Computed values

In2P4SnZn [I-4] by r2SCANh -> calculated band gap 1.58 eV
In6PdSn2 [Amm2], (102) surface by r2SCAN+rVV10 -> surface energy γ 0.69 J/m²
Cd3Sr4Tl [I4/mmm] by r²SCAN -> r2SCAN plasma frequency 3.92 eV, phonon contribution to the resistivity at 77 K (Ziman formula, r2SCAN meta-GGA) 7.45 μΩ cm, electron mean free time in the Drude model at 300 K 9.8 fs, phonon-limited temperature coefficient of resistivity α (r2SCAN, 300 K) 0.339 % per K, ρ_max/ρ_min over crystal directions in r2SCAN 1.09, phonon-limited resistivity at 300 K along the most conductive direction (r2SCAN) 30.56 μΩ cm
C2GaTa3 [P63/mmc] by r²SCAN -> D_calc 13.44 g/cm^3, E_hull (compound itself excluded from the hull) -7 meV per atom, cohesive energy per atom 7.63 eV atom⁻¹, DOS at EF 0.08 per eV per atom